First-principles data

Crystal & Space group & System & Theory & Electron conductivity mass m*_c from the HSE06 band structure [mₑ] \\
\hline
ordered Ge₀.₁₂₅Si₀.₈₇₅C & P4̄m2 & carriers: electrons & a thermal average over PBEsol's bands (fitted to HSE06's) & 0.306 \\